Calculated properties

rev-vdW-DF2 gives an adlayer of atomic P on Si-terminated IrSi(011) (axes b < a < c) (1.57 nm² of surface per periodic cell) (remark: not checked against measurements) an average formation energy per adsorbed species at 0.6 per square nanometre, relative to PH₃ and H₂ in the gas phase of -0.78 eV, an average formation energy per adsorbed species at 5.1 per square nanometre, relative to PH₃ and H₂ in the gas phase of -0.90 eV, an average formation energy per adsorbed species at 7.6 per square nanometre, relative to PH₃ and H₂ in the gas phase of -0.91 eV, an average formation energy per adsorbed species at 10.2 per square nanometre, relative to PH₃ and H₂ in the gas phase of -0.91 eV, an average formation energy per adsorbed species at 10.8 per square nanometre, relative to PH₃ and H₂ in the gas phase of -0.87 eV and an average formation energy per adsorbed species at 15.3 per square nanometre, relative to PH₃ and H₂ in the gas phase of -0.67 eV.
rev-vdW-DF2 predicts that an adlayer of CH2CHCH2 on Ir(211) (1.09 nm² cell) has an average formation energy per adsorbed species at 0.9 per square nanometre, relative to CH₄ and H₂ in the gas phase of 0.79 eV, an average formation energy per adsorbed species at 1.8 per square nanometre, relative to CH₄ and H₂ in the gas phase of 0.84 eV, an average formation energy per adsorbed species at 2.7 per square nanometre, relative to CH₄ and H₂ in the gas phase of 0.95 eV, an average formation energy per adsorbed species at 3.7 per square nanometre, relative to CH₄ and H₂ in the gas phase of 1.28 eV, an average formation energy per adsorbed species at 4.6 per square nanometre, relative to CH₄ and H₂ in the gas phase of 1.66 eV and an average formation energy per adsorbed species at 5.5 per square nanometre, relative to CH₄ and H₂ in the gas phase of 1.97 eV.
rev-vdW-DF2 predicts that Pt(111) with an adlayer of N atoms (1.29 nm² of surface per periodic cell) has an E_form per adsorbate (mean, 0.8 nm⁻², N₂(g) reference) of 0.16 eV, an E_form per adsorbate (mean, 2.3 nm⁻², N₂(g) reference) of 0.23 eV, an E_form per adsorbate (mean, 4.7 nm⁻², N₂(g) reference) of 0.43 eV, an E_form per adsorbate (mean, 5.4 nm⁻², N₂(g) reference) of 0.49 eV, an E_form per adsorbate (mean, 7.0 nm⁻², N₂(g) reference) of 0.69 eV and an E_form per adsorbate (mean, 9.3 nm⁻², N₂(g) reference) of 0.99 eV.
optB88-vdW//rev-vdW-DF2 predicts that an adlayer of atomic Mo on Mo(321) (1.11 nm² cell) (remark: not checked against measurements) has an average formation energy per adsorbate at a coverage of 0.9 nm⁻², relative to bulk Mo of 0.50 eV, an average formation energy per adsorbate at a coverage of 5.4 nm⁻², relative to bulk Mo of -0.02 eV, an average formation energy per adsorbate at a coverage of 10.8 nm⁻², relative to bulk Mo of 0.00 eV and an average formation energy per adsorbate at a coverage of 16.2 nm⁻², relative to bulk Mo of 0.00 eV.
RPBE//rev-vdW-DF2 predicts that Cp-covered Ru(10-15) (1.35 nm² of surface per periodic cell) (remark: not checked against measurements) has an average formation energy per adsorbed species at 0.7 per square nanometre, relative to CH₄ and H₂ in the gas phase of 5.15 eV, an average formation energy per adsorbed species at 1.5 per square nanometre, relative to CH₄ and H₂ in the gas phase of 5.21 eV, an average formation energy per adsorbed species at 2.2 per square nanometre, relative to CH₄ and H₂ in the gas phase of 5.35 eV, an average formation energy per adsorbed species at 3.0 per square nanometre, relative to CH₄ and H₂ in the gas phase of 5.50 eV and an average formation energy per adsorbed species at 4.4 per square nanometre, relative to CH₄ and H₂ in the gas phase of 6.75 eV.
rev-vdW-DF2 predicts that an adlayer of atomic C on Si-terminated Mo3Si(110) (1.35 nm² cell) (remark: not checked against measurements) has an average formation energy per adsorbed species at 0.7 per square nanometre, relative to CH₄ and H₂ in the gas phase of 2.40 eV.
rev-vdW-DF2 predicts that an adlayer of atomic F on Si-terminated NbSi2(10-12) (1.53 nm² cell) (remark: not checked against measurements; the surface itself rearranges) has an E_form per adsorbate (mean, 7.8 nm⁻², F₂(g) reference) of -3.99 eV, an E_form per adsorbate (mean, 9.8 nm⁻², F₂(g) reference) of -3.95 eV, an E_form per adsorbate (mean, 11.7 nm⁻², F₂(g) reference) of -3.93 eV and an E_form per adsorbate (mean, 13.7 nm⁻², F₂(g) reference) of -3.91 eV.
rev-vdW-DF2 predicts that an adlayer of atomic Cl on Si-terminated C49-TiSi2(021) (axes a < c < b) (1.36 nm² cell) (remark: not checked against measurements; the surface itself rearranges) has an E_form per adsorbate (mean, 8.8 nm⁻², Cl₂(g) reference) of -2.04 eV.
RPBE//rev-vdW-DF2 gives W(110) with an adlayer of C atoms (1.14 nm² of surface per periodic cell) (remark: the surface itself rearranges; lies above a mixture of thinner and denser layers in rev-vdW-DF2) an average formation energy per adsorbed species at 8.8 per square nanometre, relative to CH₄ and H₂ in the gas phase of 1.33 eV and an average formation energy per adsorbed species at 9.7 per square nanometre, relative to CH₄ and H₂ in the gas phase of 1.32 eV.
rev-vdW-DF2 predicts that an adlayer of (CH₃)₃CN on the Si-terminated (110) surface of Mo₅Si₃ (1.68 nm² of surface per periodic cell) (remark: not checked against measurements; at best metastable in rev-vdW-DF2; a forced packing, past saturation; may be far too high, as forms that rebuild the surface were set aside) has an average formation energy ΔE_form per adsorbed species at 6.0 adsorbates/nm², with gaseous CH₄, NH₃ and H₂ as references of 4.27 eV.
optB88-vdW//rev-vdW-DF2 gives CH adsorbed on Si-terminated tetragonal MoSi₂(112) (1.24 nm² of surface per periodic cell) (remark: not checked against measurements) an average formation energy per adsorbed species at 0.8 per square nanometre, relative to CH₄ and H₂ in the gas phase of 0.78 eV, an average formation energy per adsorbed species at 3.2 per square nanometre, relative to CH₄ and H₂ in the gas phase of 0.91 eV and an average formation energy per adsorbed species at 9.7 per square nanometre, relative to CH₄ and H₂ in the gas phase of 1.29 eV.
r²SCAN+rVV10//rev-vdW-DF2 predicts that atomic F adlayer on Al-terminated RuAl(100) (1.07 nm² of surface per periodic cell) (remark: not checked against measurements; the surface itself rearranges; may be too high, as it was run without spin) has an E_form per adsorbate (mean, 11.2 nm⁻², F₂(g) reference) of -4.46 eV, an E_form per adsorbate (mean, 13.0 nm⁻², F₂(g) reference) of -4.40 eV and an E_form per adsorbate (mean, 14.9 nm⁻², F₂(g) reference) of -4.34 eV.
RPBE//rev-vdW-DF2 predicts that OH/PtSi(011), Si-terminated (axes b < a < c) (1.58 nm² of surface per periodic cell) (remark: not checked against measurements) has an average formation energy per adsorbed species at 0.6 per square nanometre, relative to H₂O and H₂ in the gas phase of -1.21 eV and an average formation energy per adsorbed species at 5.1 per square nanometre, relative to H₂O and H₂ in the gas phase of -1.28 eV.
RPBE//rev-vdW-DF2 predicts that Rh(111) with an adlayer of C atoms (1.01 nm² of surface per periodic cell) (remark: a forced packing, past saturation) has an average formation energy per adsorbed species at 13.9 per square nanometre, relative to CH₄ and H₂ in the gas phase of 3.21 eV.
optB88-vdW//rev-vdW-DF2 predicts that H adlayer on the mixed Si/Ti-terminated Ti₅Si₃(0001) surface (1.44 nm² of surface per periodic cell) (remark: not checked against measurements; lies above a mixture of thinner and denser layers in rev-vdW-DF2; its magnetic state may differ from rev-vdW-DF2's; the program warned about an electronic state) has an E_form per adsorbate (mean, 10.4 nm⁻², H₂(g) reference) of -0.47 eV and an E_form per adsorbate (mean, 16.7 nm⁻², H₂(g) reference) of -0.32 eV.
r²SCAN+rVV10//rev-vdW-DF2 gives an adlayer of CH on N-terminated ε-TaN(10-11) (1.12 nm² cell) (remark: not checked against measurements; the surface itself rearranges) an average formation energy per adsorbed species at 11.6 per square nanometre, relative to CH₄ and H₂ in the gas phase of 2.00 eV.
r²SCAN+rVV10//rev-vdW-DF2 predicts that an adlayer of NH on the Si-terminated (111) surface of NiSi₂ (1.15 nm² of surface per periodic cell) (remark: not checked against measurements; the surface itself rearranges; at best metastable in rev-vdW-DF2) has an average formation energy per adsorbed species at 9.5 per square nanometre, relative to NH₃ and H₂ in the gas phase of 0.06 eV and an average formation energy per adsorbed species at 13.0 per square nanometre, relative to NH₃ and H₂ in the gas phase of 0.24 eV.
RPBE//rev-vdW-DF2 gives an adlayer of WCp on Si-terminated tetragonal WSi2(112) (1.66 nm² of surface per periodic cell) (remark: not checked against measurements; the surface itself rearranges; at best metastable in rev-vdW-DF2; a forced packing, past saturation) a mean formation energy per adsorbate at 5.4 per nm², against W(s), CH₄(g) and H₂(g) of 8.61 eV.
r²SCAN+rVV10//rev-vdW-DF2 predicts that adsorbed CH₃O on the Co/Si-terminated (100) surface of CoSi (1.17 nm² of surface per periodic cell) (remark: not checked against measurements; the energy of spin polarization is rev-vdW-DF2's; the slab's lower magnetic state isn't used) has an average formation energy ΔE_form per adsorbed species at 0.9 adsorbates/nm², with gaseous CH₄, H₂O and H₂ as references of 0.12 eV and an average formation energy ΔE_form per adsorbed species at 6.0 adsorbates/nm², with gaseous CH₄, H₂O and H₂ as references of 0.31 eV.
RPBE//rev-vdW-DF2 gives an adsorbed SiF layer on the Si-terminated (210) surface of HfSi (lattice constants b < c < a) (1.07 nm² of surface per periodic cell) (remark: not checked against measurements) an average formation energy ΔE_form per adsorbed species at 3.7 adsorbates/nm², with gaseous HF, SiH₄ and H₂ as references of -1.05 eV, an average formation energy ΔE_form per adsorbed species at 7.5 adsorbates/nm², with gaseous HF, SiH₄ and H₂ as references of -1.00 eV, an average formation energy ΔE_form per adsorbed species at 9.4 adsorbates/nm², with gaseous HF, SiH₄ and H₂ as references of -0.92 eV, an average formation energy ΔE_form per adsorbed species at 11.2 adsorbates/nm², with gaseous HF, SiH₄ and H₂ as references of -0.83 eV, an average formation energy ΔE_form per adsorbed species at 12.2 adsorbates/nm², with gaseous HF, SiH₄ and H₂ as references of -0.76 eV and an average formation energy ΔE_form per adsorbed species at 13.1 adsorbates/nm², with gaseous HF, SiH₄ and H₂ as references of -0.66 eV.
RPBE//rev-vdW-DF2 gives an adlayer of NH2 on Mo/N-terminated β-Mo2N(001) (1.08 nm² cell) (remark: not checked against measurements) an average formation energy per adsorbed species at 0.9 per square nanometre, relative to NH₃ and H₂ in the gas phase of -0.49 eV, an average formation energy per adsorbed species at 3.7 per square nanometre, relative to NH₃ and H₂ in the gas phase of -0.52 eV, an average formation energy per adsorbed species at 5.6 per square nanometre, relative to NH₃ and H₂ in the gas phase of -0.51 eV, an average formation energy per adsorbed species at 6.5 per square nanometre, relative to NH₃ and H₂ in the gas phase of -0.46 eV, an average formation energy per adsorbed species at 7.4 per square nanometre, relative to NH₃ and H₂ in the gas phase of -0.44 eV and an average formation energy per adsorbed species at 9.3 per square nanometre, relative to NH₃ and H₂ in the gas phase of -0.30 eV.
rev-vdW-DF2 predicts that the NH₂(ads) layer on NiSi(010) (Ni/Si-term., b < a < c) (1.16 nm² of surface per periodic cell) (remark: not checked against measurements; the surface itself rearranges; at best metastable in rev-vdW-DF2; the program warned about an electronic state; may be far too high, as forms that rebuild the surface were set aside) has an average formation energy per adsorbed species at 13.9 per square nanometre, relative to NH₃ and H₂ in the gas phase of -0.16 eV.
r²SCAN+rVV10//rev-vdW-DF2 predicts that the SiH adlayer on the Sc/Si-terminated ScSi(010) surface (c < a < b) (1.16 nm² of surface per periodic cell) (remark: not checked against measurements; the program warned about an electronic state) has an average formation energy per adsorbed species at 12.0 per square nanometre, relative to SiH₄ and H₂ in the gas phase of -0.14 eV and an average formation energy per adsorbed species at 13.8 per square nanometre, relative to SiH₄ and H₂ in the gas phase of -0.02 eV.
optB88-vdW//rev-vdW-DF2 gives an adlayer of CHC on the Si-terminated (111) surface of CoSi₂ (1.12 nm² of surface per periodic cell) (remark: not checked against measurements) an average formation energy per adsorbed species at 8.1 per square nanometre, relative to CH₄ and H₂ in the gas phase of 3.66 eV.